DFT results

We ran an independent-particle absorption spectrum (r2SCAN+rVV10, shifted to HSE06's gap) on Cu3Na3SeS2 in Cmcm, orthorhombic and found that its birefringence value (Δn) at λ = 589 nm is 0.517.
When Be4Si11H21 in P-1, triclinic is calculated with an independent-particle absorption spectrum (r2SCAN, shifted to HSE06's gap), the birefringence value (Δn) at λ = 589 nm is 0.529 and the n at 589 nm is 2.08.